First-principles data

[scalar-relativistic r2SCAN] isolated neutral Re–Os atom pair, lowest-energy state found, classical scattering from the repulsive branch, Os incident on Re at rest, as a function of laboratory energy (remark: not checked against measurements): Sn at 202 eV = 513 eV Å², Sn at 606 eV = 1070 eV Å², Sn at 2022 eV = 2190 eV Å², Sn at 6065 eV = 3900 eV Å²